freestanding HfO2 membrane with (100) faces and 6 cation layers, derived from the polar oIII polymorph (Pca2_1), unpassivated surfaces, 2×1 lateral cell, c as the polar axis | r2SCAN+rVV10 (remark: not checked against measurements) | surface energy (mean of both faces): 1.99 J/m² | energy relative to the bulk monoclinic (P21/c) phase: 566.8 meV per cation | energy of the crystal that it was cut from relative to the bulk monoclinic (P21/c) phase: 44.8 meV per cation | magnitude of the difference between its faces' vacuum levels: 0.00 eV
a free-standing (110) film of 6 cation layers cut from tetragonal (P42/nmc) Hf0.5Zr0.5O2, indexed on a 3.6 × 3.6 × 5.2 Å cell, Hf and Zr in alternate planes, at +3% biaxial strain, bare, held to its symmetry | LDA on r2SCAN+rVV10 geometries (remark: not checked against measurements; keeps its phase only while its symmetry is held) | surface energy (mean of both faces, relative to the equally strained crystal): 2.33 J/m² | energy relative to the bulk monoclinic (P21/c) phase without strain: 885.4 meV per cation | magnitude of the difference between its faces' vacuum levels: 0.01 eV
a free-standing (100) film of 12 cation layers cut from tetragonal (P42/nmc) ZrO2, indexed on a 3.6 × 3.6 × 5.2 Å cell, bare | one-shot HSE06 on r2SCAN+rVV10 orbitals and geometries (remark: not checked against measurements) | surface energy (mean of both faces): 1.24 J/m² | energy relative to the bulk monoclinic (P21/c) phase: 337.2 meV per cation | energy of the crystal that it was cut from relative to the bulk monoclinic (P21/c) phase: 96.6 meV per cation